DFT results

At the r²SCAN level, La6O12Sb (space group No. 148) shows a La root mean square displacement (1D RMSD) at 0 K of 0.034 angstrom, a Sb root mean square displacement (1D RMSD) at 0 K of 0.030 angstrom and an O root mean square displacement (1D RMSD) at 0 K of 0.061 angstrom.